1. 180° wall with an (010) wall plane in the polar o-phase (Pca2_1) of ZrO$_2$, reversed tetragonal pattern, in-register polar layers, locally Pbca, under +1% biaxial strain across the polar axis: r²SCAN (remark: not checked against measurements) σ$_{DW}$ 13.7 mJ/m², barrier for the whole wall to move one step with oxygen crossing the cation plane 204.4 mJ/m², ΔP$_{wall}$, oxygen crossing the cation plane 139.8 μC cm⁻²
2. amorphous In-Ga-Zn oxide (In:Ga:Zn = 5:1:3), Zn atom (bonded to 4 O; to 5 O without the defect; 2.54 Å from the defect) at an O vacancy holding one H (charge +1; as H on metal; the missing O was bonded to 2 In, 1 Ga and 1 Zn; nearest metals In at 2.0 Å, In at 2.2 Å, Zn at 2.5 Å, Ga at 2.8 Å and Zn at 3.6 Å): r²SCAN (remark: not checked against measurements; a learned potential made the glass; the structure isn't a minimum in HSE06; without the cell's charged background, about 0.2 eV higher per unit of positive charge; with the core hole its sign may differ) Zn 1s XPS binding energy shift (initial-state approximation) referenced to the mean of all Zn sites in the defect-free film -0.05 eV, initial-state ΔBE(Zn 1s) vs. the same atom without the defect 0.22 eV
3. reaction Mo(CH2CHCH2)Cp(CO)2* + O* → Mo(CH2CCH2)Cp(CO)2* + OH* on Mo(111): harmonic transition-state theory on RPBE//rev-vdW-DF2 log10 k$_{fwd}$ (s⁻¹ per site, unit coverages) at 200 °C 5.8, log10 k$_{fwd}$ (s⁻¹ per site, unit coverages) at 300 °C 7.1, log10 k$_{fwd}$ (s⁻¹ per site, unit coverages) at 400 °C 8.0, log₁₀(k_−1/s⁻¹), reverse step, per site with θ = 1 for each reacting adsorbate, T = 300 °C -3.2
4. hydroxylated α-cristobalite SiO$_2$(101) with 4.9 single silanols per nm², etch step (*O)2Si(OH)2 + H2O(g) + H2O(g) → (*O)Si(OH)3 + *OH + H2O(g) (H2O breaking the Si-O back bond, with a second H2O as the proton's relay; once the site has reacted with 1 H2O), cell area 1.63 nm²: r2SCAN+rVV10 (remark: not checked against measurements) initial-state coadsorption energy E$_{coads}$ for both molecules (negative values indicate binding) -1.44 eV, reaction energy from the separated reactants to the separated products -0.21 eV, lowest reaction energy found among the sites, separated reactants to separated products -0.34 eV, reaction energy to the adsorbed products, referenced to the separated reactants, excluding desorption -0.89 eV, desorption energy of the gaseous reaction product 0.68 eV
5. Ni2Al3 (P-3m1), (11-21) surface, outer planes as cut: Al/Al/Ni/Al at depths of 0.0/0.6/0.9/1.2 Å, axes: 4.0 × 4.0 × 4.9 Å: optB88-vdW//rev-vdW-DF2 (remark: not checked against measurements) surface energy per unit area (at mid-range chemical potentials) 1.77 J/m^2
6. isolated system of one neutral oxygen atom and one neutral barium atom, lowest state found, head-on (180° c.m. scattering), c.m. energies: scalar-relativistic r2SCAN (remark: not checked against measurements) closest-approach distance at 1 eV 1.419 Å, closest-approach distance at 3 eV 1.378 Å, closest-approach distance at 10 eV 1.278 Å, closest-approach distance at 30 eV 1.129 Å, closest-approach distance at 100 eV 0.923 Å, closest-approach distance at 300 eV 0.702 Å
7. TiF$_2$ on Si-terminated C54-TiSi$_2$(111): rev-vdW-DF2 minimum adsorbate–surface Ti–Si distance 2.64 Å, shortest adsorbate-surface Ti-Ti bond length 2.97 Å, maximum Ti–F bond distance in the adsorbate 1.80 Å
8. reaction Cu(hfac)2* → Cu(CF3C(O)CC(CF3)O)(hfac)* + H* on Al-terminated θ-CuAl2(001) precovered with 3.8 C2H5 per nm², 1.83 nm² cell, hfac: hexafluoroacetylacetonate: harmonic transition-state theory on RPBE//rev-vdW-DF2 (remark: the barrier may be too high, as the path starts above the reactants' lowest state; the layer rearranges into a higher form than its reference, and a lower one may exist; may be too fast, as any rise to the separated fragments isn't counted) log10 of the unblocked reaction probability per gas-surface encounter at 300 °C (no blocking by the layer) -34.5